Q: What does r2SCAN meta-GGA give for Ni at the Σ9 symmetric tilt grain boundary with [1-10] tilt axis and (221) habit plane in fcc Cu (substituting for Cu 2.2 Å from the boundary plane, one solute atom per 0.77 nm²) (remark: this method missed its lab check)?
A: The energy change on moving the solute from a substitutional site in bulk Cu to the segregation site is 0.06 eV.